Simulation summary

orthorhombic perovskite TiBaO3 by PBEsol (remark: doubtful: it includes the strain energy of another functional's geometry) → energy per atom referenced to the P4mm structure -0.88 meV per atom